Simulation summary

We ran SevenNet-l3i5 (machine-learned potential) on ordered Sn0.5Ge0.25Si0.25O2 (P3, No. 143) (remark: without LO-TO splitting) and found that its top zone-centre optical mode is 1044 cm^-1.
When Ag5NBr2 (R-3m, No. 166) is calculated with PBE, the mean density of states in a window of roughly ±0.2 eV centred on EF is 0.208 states/eV per atom.
When NiAs-type CrTe (P63/mmc) (spins alternating (0001) planes) is calculated with PBE, the cell length a is 4.123 Å, the c-axis lattice parameter is 6.020 Å, the mass per unit volume is 6.729 g/cm3 and the mean nearest-neighbour distance is 2.816 Å. As measured, CrTe (NiAs type, P63/mmc) has a = 3.981, c = 6.211 Å.
When MgVAsO6 (Cm, No. 8) (+1.5% [001] uniaxial strain, lateral dimensions fixed) is calculated with PBEsol (remark: doubtful), the directional harmonic mean hole mass ⟨1/mh*⟩⁻¹ is 4.962 mₑ.